Li3SbO4 (P2/c) by r²SCANh (remark: without LO-TO splitting) → ω_max(Γ) 738 cm^-1